Simulation summary

When B on the Zn site in ordered Mg₀.₂₅Zn₀.₇₅Se [No. 215] (alloy with ordered site occupancies) is calculated with DFT-r2SCAN, the distance from the B atom to its nearest neighbour, Zn (charge -1) is 2.04 Å and the displacement of the B atom from the lattice site (charge -1) is 1.26 Å. When In on Ga's site next to a vacancy of Ga in wurtzite GaN [P63mc] (charge -2, spin 1/2, about Cs symmetry, nucleus: Ga with 4 N at 1.94 to 1.95 Å, 4.4 Å from the atom with the most spin, mean of 2 alike) is calculated with DFT-HSE06 (remark: rough, as it's sensitive to the k-mesh; the isotropic part lacks core polarization), the principal ⁶⁹Ga hyperfine value (smallest in size) is -3.83 MHz, the principal ⁶⁹Ga hyperfine value (middle in size) is -6.22 MHz and the principal ⁶⁹Ga hyperfine value (largest in size) is -6.54 MHz.